Simulation summary

Te on C's site in C [Fd-3m] (charge -1, 1 unpaired electron, Te relaxed off the site, no free-carrier scattering, 1e20 defects/cm³) was studied in PBEsol (partly with r2SCAN force constants) + T-matrix and Boltzmann transport (remark: the same calculation in r2SCAN missed its lab check on dopants that give free carriers; leaves out scattering by the defect's spin or reorientation; from a small supercell, whose images affect the defect strongly), where its κ_lat at 300 K with the defects modeled as pure mass disorder equals 521 W/m-K and its LTC at 300 K with the defect modelled solely by changes in interatomic force constants equals 622 W/m-K.
V_O in ZnInGaO4 (IGZO) [#160] (ordered model, (3 Ga + 1 Zn)-coordinated O site, neutral, averaged over directions) was studied in r2SCAN + T-matrix and Boltzmann transport (remark: this method missed its lab check; the real, disordered material conducts heat much less well; a lower structure may have been missed; this charge state may not be the stable one), where its κL at 300 K with 1 × 10¹⁷ defects/cm³ equals 24.8 W/m-K, its lattice thermal conductivity at 300 K for a defect concentration of 1 × 10¹⁸ cm⁻³ equals 24.7 W/m-K, its phonon contribution to the thermal conductivity at 300 K with 1 × 10¹⁹ defects per cm³ equals 24.2 W/m-K, its lattice contribution to the thermal conductivity at 300 K with 1 × 10²⁰ defects per cm³ equals 21.2 W/m-K and its lattice part of the thermal conductivity at 300 K with 1 × 10²¹ defects per cm³ equals 13.5 W/m-K.
Within r2SCAN + T-matrix and Boltzmann transport, a niobium atom occupying a magnesium lattice site in MgO (magnesium monoxide) (neutral, 3 unpaired electrons) (remark: this method missed its lab check; leaves out scattering by the defect's spin or reorientation) is found to have a κL at 300 K with 1 × 10¹⁷ defects/cm³ of 53.7 W/m-K, a lattice thermal conductivity at 300 K for a defect concentration of 1 × 10¹⁸ cm⁻³ of 53.5 W/m-K, a phonon contribution to the thermal conductivity at 300 K with 1 × 10¹⁹ defects per cm³ of 51.2 W/m-K, a lattice contribution to the thermal conductivity at 300 K with 1 × 10²⁰ defects per cm³ of 39.9 W/m-K and a lattice part of the thermal conductivity at 300 K with 1 × 10²¹ defects per cm³ of 19.4 W/m-K.
A calcium atom occupying a silicon lattice site in 3C-carborundum (charge +1, 3 unpaired electrons, no free-carrier scattering, 1e20 defects/cm³) was studied in PBEsol (partly with r2SCAN force constants) + T-matrix and Boltzmann transport (remark: the same calculation in r2SCAN missed its lab check on dopants that give free carriers; the defect's scattering is probably a little low; leaves out scattering by the defect's spin or reorientation; may not be converged in the phonon mesh; from a small supercell, whose images affect the defect strongly), where its lattice thermal conductivity κL at 300 K for a boundary mean free path of 20 nm equals 28.1 W/m-K, its lattice thermal conductivity κL at 300 K for a boundary mean free path of 100 nm equals 59.1 W/m-K and its lattice thermal conductivity κL at 300 K for a boundary mean free path of 1000 nm equals 93.5 W/m-K.
Within PBEsol (partly with r2SCAN force constants) + T-matrix and Boltzmann transport, a silicon atom occupying a beryllium lattice site in wurtzite beryllium monoxide [#186] (neutral, 1e20 defects/cm³, averaged over directions) (remark: the same calculation in r2SCAN missed its lab check; rough, as a distortion around the defect is nearly unstable) is found to have a κ_lat at 300 K with the defects modeled as pure mass disorder of 242 W/m-K and a LTC at 300 K with the defect modelled solely by changes in interatomic force constants of 128 W/m-K.
A sodium atom occupying a gallium lattice site in GaN (gallium mononitride) (charge -2, no free-carrier scattering, 1e20 defects/cm³, averaged over directions) was studied in HSE06 (partly with r2SCAN force constants) + T-matrix and Boltzmann transport (remark: the same calculation in r2SCAN missed its lab check on dopants that give free carriers; the defect's scattering is probably a little low), where its LTC at 300 K with the defect modelled solely by changes in interatomic force constants equals 118 W/m-K.
Ca on In's site in zinc-blende InP [F-43m] (charge -1, no free-carrier scattering, 1e20 defects/cm³) was studied in HSE06 (partly with r2SCAN force constants) + T-matrix and Boltzmann transport (remark: the same calculation in r2SCAN missed its lab check on dopants that give free carriers; the defect's scattering is probably a little low), where its LTC at 300 K with the defect modelled solely by changes in interatomic force constants equals 26.5 W/m-K.
Within r2SCAN + T-matrix and Boltzmann transport, an iron atom occupying an aluminum lattice site in α-aluminum(III) oxide [#167] (charge +2, 3 unpaired electrons, no free-carrier scattering, 1e20 defects/cm³) (remark: this method missed its lab check on dopants that give free carriers; the defect's scattering is probably a little low; leaves out scattering by the defect's spin or reorientation) is found to have a phonon thermal conductivity normal to the c-axis at 300 K of 33.2 W/m-K and a κL ∥ c at 300 K of 34.6 W/m-K.